Simulation summary

| Formula | Case | Theory | Remark | E(In at site) − E(In at mid-film), negative if favorable [eV per In] |
|---|---|---|---|---|
| isolated slab of 6 cation layers cut parallel to the (100) plane of β-Ga2O3 (space group C2/m) | subsurface-doped with 1 In for Ga per 35 Å² cell (second cation layer), 2×1, clean, cell for indices 12.2 × 3.0 × 5.8 Å | one-shot HSE06 on r2SCAN+rVV10 orbitals and geometries | the same calculation in r2SCAN+rVV10 missed its lab check | -0.069 |